Simulation summary

When monoclinic Mo2O8Ta (C2/m) is calculated with r²SCAN (remark: doubtful: it includes the strain energy of another functional's geometry), the ΔHf is -2.39 eV atom⁻¹.

We ran LDA on hexagonal C2Ta (P6/mmm) and found that its ΔHf is 1.31 eV atom⁻¹.

We ran vdW-DF-cx on Y2WCo2 (Immm) (remark: doubtful: it includes the strain energy of another functional's geometry) and found that its ΔHf is -0.11 eV atom⁻¹.

When tetragonal MgPt9Zr2 (P4/mmm) is calculated with HSE, the ΔHf is -1.08 eV atom⁻¹.

When Cu4CdSi2S7 (C2) is calculated with r²SCAN, the ΔHf is -0.62 eV atom⁻¹.

When orthorhombic Pb2SrTe3 (Immm) is calculated with r²SCAN, the ΔHf is -1.01 eV atom⁻¹.

We ran r²SCAN on orthorhombic BeHg3S2Se2 (Cmm2) and found that its ΔHf is -0.39 eV atom⁻¹.

We ran RPA@r2SCAN on tetragonal AlAuSe4Si (I-4) and found that its ΔHf is -0.57 eV atom⁻¹.

When tetragonal Ca3NdPd4 (P4/mmm) is calculated with r²SCAN, the ΔHf is -0.70 eV atom⁻¹.

We ran SOGGA11 on hexagonal carbon diselenide (CSe2) (P63/mmc) (remark: doubtful: it includes the strain energy of another functional's geometry) and found that its ΔHf is 1.68 eV atom⁻¹.

We ran MACE-MPA-0 (machine-learned potential) on rhombohedral Cr2Mo2N5V (R3m) (remark: doubtful: it relaxed to a cell whose proportions differ from the given one's by over 8%) and found that its ΔHf is -0.44 eV atom⁻¹.

When Cs3RbK2P2 (P3m1) is calculated with PET-MAD-S 1.6 (machine-learned potential), the ΔHf is -0.32 eV atom⁻¹.